{"compound": "C5H6O4S3", "space_group": "C2/c", "method": "DFT-HSE06", "calculated least direct gap [eV]": 3.37, "calculated band gap with spin-orbit coupling [eV]": 3.23}
{"compound": "PbTiWO6", "space_group": "P-31c", "method": "DFT-HSE06", "calculated least direct gap [eV]": 3.27, "calculated band gap with spin-orbit coupling [eV]": 2.66, "calculated least direct gap with spin-orbit coupling [eV]": 2.99}
{"compound": "C10H12AgN7O3", "space_group": "P-1", "method": "DFT-HSE06", "calculated least direct gap [eV]": 3.82, "calculated band gap with spin-orbit coupling [eV]": 3.77}
{"compound": "CaVO3", "space_group": "P-1", "method": "DFT-HSE06", "calculated least direct gap [eV]": 2.97}